DFT results

[r2SCAN-D4/SMD//B3LYP-D4 with no outer waters and a literature proton hydration energy] [Sr(NH2OH)(H2O)7]2+ = [Sr(NH2OH)(OH)(H2O)6]+ + H+ (aqueous), ligand, in any protonation state: hydroxylamine (remark: the same calculation in ωB97M-V/SMD missed its lab check; the method's mean absolute error on like measurements is 4.0 log units): acid dissociation constant (pKa) at 25 °C = 12.4
[PBE0-D3(BJ)/SMD//B3LYP-D4 with no outer waters and a literature proton hydration energy] formation of [Au(SO4)(OH)]²⁻(aq) and H⁺(aq) from [Au(SO4)(H2O)]⁻(aq), ligand, in any protonation state: sulfate (remark: the same calculation in ωB97M-V/SMD missed its lab check; the method's mean absolute error on like measurements is 4.1 log units): acid dissociation constant (pKa) at 25 °C = 5.7
[PBE0-D3(BJ)/SMD//B3LYP-D4 with no outer waters and a literature proton hydration energy] the aqueous equilibrium [Sn(C5H7O2)(H2O)2]⁺ ⇌ [Sn(C5H7O2)(OH)(H2O)] + H⁺, ligand, in any protonation state: acetylacetonate (remark: the same calculation in ωB97M-V/SMD missed its lab check; the method's mean absolute error on like measurements is 4.1 log units): acid dissociation constant (pKa) at 25 °C = 6.2
[r2SCAN-D4/SMD//B3LYP-D4 with 12 explicit outer waters] H⁺ release from [Cr(NH2OH)(H2O)5]³⁺ to form [Cr(NH2OH)(OH)(H2O)4]²⁺ in aqueous solution, ligand, in any protonation state: hydroxylamine (remark: the same calculation in ωB97M-V/SMD missed its lab check; the method's mean absolute error on like measurements is 2.6 log units): acid dissociation constant (pKa) at 25 °C = -0.6